Task: estimate the r2SCAN+U result for CaMn₂O₄ [No. 57].
Answer: electric field gradient V_zz at Ca 2.17 ×10²¹ V/m², asymmetry parameter of the electric field gradient at Ca 0.46, unsigned quadrupole coupling constant (QCC) of Ca 2.14 MHz, highest NQR transition frequency for Ca 0.449 MHz, electric field gradient V_zz at Mn 4.16 ×10²¹ V/m² and asymmetry parameter of the electric field gradient at Mn 0.69

Task: estimate the r2SCAN+rVV10 result for Cs₂NaAs₇ [No. 14].
Answer: electric field gradient V_zz at Na 0.83 ×10²¹ V/m², asymmetry parameter of the electric field gradient at Na 0.40, unsigned quadrupole coupling constant (QCC) of Na 2.07 MHz and highest NQR transition frequency for Na 1.07 MHz

Q: What does r2SCAN give for Mg3Co2In7 [C2/c]?
A: The electric field gradient V_zz at Co is -1.40 ×10²¹ V/m², the asymmetry parameter of the electric field gradient at Co is 0.69, the unsigned quadrupole coupling constant (QCC) of Co is 14.2 MHz and the highest NQR transition frequency for Co is 2.90 MHz.

Task: estimate the r2SCAN result for Li7Ba2CuN4 [Imm2].
Answer: electric field gradient V_zz at Cu -8.47 ×10²¹ V/m², asymmetry parameter of the electric field gradient at Cu 0.20, unsigned quadrupole coupling constant (QCC) of Cu 45.0 MHz and highest NQR transition frequency for Cu 22.7 MHz

Q: What does r2SCAN give for Cr₄Mn [No. 12]?
A: The electric field gradient V_zz at Mn is -1.01 ×10²¹ V/m², the asymmetry parameter of the electric field gradient at Mn is 0.09, the unsigned quadrupole coupling constant (QCC) of Mn is 8.03 MHz and the highest NQR transition frequency for Mn is 2.40 MHz.

Q: What does r2SCAN+rVV10 give for Cs₂SbBr₆Cl [No. 225]?
A: The electric field gradient V_zz at Cl is 0.00 ×10²¹ V/m².

Task: estimate the r2SCAN+U result for La₂MoO₅ [No. 87].
Answer: electric field gradient V_zz at La 7.64 ×10²¹ V/m², asymmetry parameter of the electric field gradient at La 0.21, unsigned quadrupole coupling constant (QCC) of La 38.1 MHz, highest NQR transition frequency for La 8.12 MHz, electric field gradient V_zz at Mo 21.9 ×10²¹ V/m² and asymmetry parameter of the electric field gradient at Mo 0.00

Task: estimate the r2SCAN+rVV10 result for C₁₁H₁₄BrNO₃ [No. 4].
Answer: electric field gradient V_zz at N -7.91 ×10²¹ V/m², asymmetry parameter of the electric field gradient at N 0.06, unsigned quadrupole coupling constant (QCC) of N 3.91 MHz, highest NQR transition frequency for N 2.99 MHz, electric field gradient V_zz at Br 72.7 ×10²¹ V/m² and asymmetry parameter of the electric field gradient at Br 0.11

Task: estimate the r2SCAN result for MgPd₂In [No. 123].
Answer: electric field gradient V_zz at Mg -0.27 ×10²¹ V/m², asymmetry parameter of the electric field gradient at Mg 0.00, unsigned quadrupole coupling constant (QCC) of Mg 1.31 MHz, highest NQR transition frequency for Mg 0.392 MHz, electric field gradient V_zz at Pd -1.68 ×10²¹ V/m² and asymmetry parameter of the electric field gradient at Pd 0.23

Q: What does r2SCAN+rVV10 give for PbZnInCl₅ [No. 15]?
A: The electric field gradient V_zz at In is 6.33 ×10²¹ V/m², the asymmetry parameter of the electric field gradient at In is 0.64, the unsigned quadrupole coupling constant (QCC) of In is 118 MHz and the highest NQR transition frequency for In is 19.0 MHz.

Q: What does r2SCAN give for BaPd2InGa [P4/nmm]?
A: The electric field gradient V_zz at Ba is -4.50 ×10²¹ V/m², the asymmetry parameter of the electric field gradient at Ba is 0.00, the unsigned quadrupole coupling constant (QCC) of Ba is 25.7 MHz, the highest NQR transition frequency for Ba is 12.9 MHz, the electric field gradient V_zz at In is -3.31 ×10²¹ V/m² and the asymmetry parameter of the electric field gradient at In is 0.00.

Task: estimate the r2SCAN result for YZrCu [No. 129].
Answer: electric field gradient V_zz at Y 1.31 ×10²¹ V/m², asymmetry parameter of the electric field gradient at Y 0.00, electric field gradient V_zz at Zr 2.35 ×10²¹ V/m², asymmetry parameter of the electric field gradient at Zr 0.00, unsigned quadrupole coupling constant (QCC) of Zr 9.98 MHz and highest NQR transition frequency for Zr 2.99 MHz

Task: estimate the r2SCAN+U+rVV10 result for CaPbMnBr₆ [No. 163].
Answer: electric field gradient V_zz at Mn -0.111 ×10²¹ V/m², asymmetry parameter of the electric field gradient at Mn 0.00, unsigned quadrupole coupling constant (QCC) of Mn 0.884 MHz, highest NQR transition frequency for Mn 0.265 MHz, electric field gradient V_zz at Br 15.9 ×10²¹ V/m² and asymmetry parameter of the electric field gradient at Br 0.94

Q: What does r2SCAN give for Sc4ZrIn3 [I4/mmm]?
A: The electric field gradient V_zz at Sc is -0.90 ×10²¹ V/m², the asymmetry parameter of the electric field gradient at Sc is 0.05, the unsigned quadrupole coupling constant (QCC) of Sc is 4.80 MHz, the highest NQR transition frequency for Sc is 1.03 MHz, the electric field gradient V_zz at Zr is 1.28 ×10²¹ V/m² and the asymmetry parameter of the electric field gradient at Zr is 0.00.

Q: What does r2SCAN+U give for CuCoTeO₆ [No. 7]?
A: The electric field gradient V_zz at Cu is -0.62 ×10²¹ V/m², the asymmetry parameter of the electric field gradient at Cu is 0.73, the unsigned quadrupole coupling constant (QCC) of Cu is 3.31 MHz, the highest NQR transition frequency for Cu is 1.80 MHz, the electric field gradient V_zz at Co is -1.98 ×10²¹ V/m² and the asymmetry parameter of the electric field gradient at Co is 0.21.

Q: What does r2SCAN+rVV10 give for AcCuSb2 [P4/nmm]?
A: The electric field gradient V_zz at Ac is 1.86 ×10²¹ V/m², the asymmetry parameter of the electric field gradient at Ac is 0.00, the electric field gradient V_zz at Cu is -0.04 ×10²¹ V/m², the asymmetry parameter of the electric field gradient at Cu is 0.00, the unsigned quadrupole coupling constant (QCC) of Cu is 0.225 MHz and the highest NQR transition frequency for Cu is 0.113 MHz.